[ensemble Monte Carlo (on r2SCAN's valleys corrected by HSE06)] AgCdInS3 (space group Cm): average electron velocity over the first 50 nm at 100 kV/cm = 2.99 10⁷ cm/s, electron drift velocity under an applied field of 100 kV/cm = 1.32 10⁷ cm/s
[ensemble Monte Carlo (on r2SCAN's valleys corrected by HSE06, with an input set by hand)] InSiO3 (space group P-31m), bands: hse06, direction: fastest, kelvin: 300, field: 100, length: 50, height: 1.7 (remark: with an input chosen by hand): average electron velocity over the first 50 nm at 100 kV/cm = 1.21 10⁷ cm/s, Monte Carlo electron mobility along the field = 220 cm² V⁻¹ s⁻¹
[ensemble Monte Carlo (on r2SCAN's valleys corrected by HSE06)] HgCd3S4 (space group P-43m): average electron velocity over the first 50 nm at 100 kV/cm = 2.76 10⁷ cm/s, electron drift velocity under an applied field of 100 kV/cm = 1.43 10⁷ cm/s
[ensemble Monte Carlo (on r2SCAN's valleys corrected by HSE06, with an input set by hand)] Cu2MgSiS4 (space group Pmn21), bands: hse06, direction: fastest, kelvin: 300, field: 100, length: 50, height: 0.4 (remark: with an input chosen by hand): average electron velocity over the first 50 nm at 100 kV/cm = 1.85 10⁷ cm/s, Monte Carlo electron mobility along the field = 510 cm² V⁻¹ s⁻¹
[ensemble Monte Carlo (on r2SCAN's valleys corrected by HSE06)] CdZn4Se5 (space group I-4m2): average electron velocity over the first 50 nm at 100 kV/cm = 3.41 10⁷ cm/s, electron drift velocity under an applied field of 100 kV/cm = 0.86 10⁷ cm/s
[ensemble Monte Carlo (on r2SCAN's valleys corrected by HSE06, with an input set by hand)] SrZn2O3 (space group Cmc21), bands: hse06, direction: fastest, kelvin: 300, field: 100, length: 50, height: 1.37 (remark: with an input chosen by hand): average electron velocity over the first 50 nm at 100 kV/cm = 0.93 10⁷ cm/s, Monte Carlo electron mobility along the field = 160 cm² V⁻¹ s⁻¹
[ensemble Monte Carlo (on r2SCAN's valleys corrected by HSE06)] YGaN2 (space group Pna21), bands: hse06, direction: fastest, kelvin: 300, field: 100, length: 50: average electron velocity over the first 50 nm at 100 kV/cm = 1.29 10⁷ cm/s, Monte Carlo electron mobility along the field = 390 cm² V⁻¹ s⁻¹
[ensemble Monte Carlo (on r2SCAN's valleys corrected by HSE06)] Mg2CdSe3 (space group Cc): average electron velocity over the first 50 nm at 100 kV/cm = 2.18 10⁷ cm/s, electron drift velocity under an applied field of 100 kV/cm = 1.44 10⁷ cm/s
[ensemble Monte Carlo (on r2SCAN's valleys corrected by HSE06)] CuZnGaSe3 (space group Cm): average electron velocity over the first 50 nm at 100 kV/cm = 4.11 10⁷ cm/s, electron drift velocity under an applied field of 100 kV/cm = 0.90 10⁷ cm/s
[ensemble Monte Carlo (on r2SCAN's valleys corrected by HSE06)] chalcopyrite silver gallium diselenide (space group I-42d): average electron velocity over the first 50 nm at 100 kV/cm = 4.13 10⁷ cm/s, electron drift velocity under an applied field of 100 kV/cm = 0.58 10⁷ cm/s
[ensemble Monte Carlo (on r2SCAN's valleys corrected by HSE06, with an input set by hand)] chalcopyrite AGS, bands: hse06, direction: fastest, kelvin: 300, field: 100, length: 50, deformation: 1.5 (remark: with an input chosen by hand): average electron velocity over the first 50 nm at 100 kV/cm = 2.48 10⁷ cm/s, Monte Carlo electron mobility along the field = 680 cm² V⁻¹ s⁻¹
[ensemble Monte Carlo (on r2SCAN's valleys corrected by HSE06, with an input set by hand)] MgCd2Se2S (space group Cmc21), bands: hse06, direction: fastest, kelvin: 300, field: 100, length: 50, alpha: 1.4 (remark: with an input chosen by hand): average electron velocity over the first 50 nm at 100 kV/cm = 2.02 10⁷ cm/s, Monte Carlo electron mobility along the field = 390 cm² V⁻¹ s⁻¹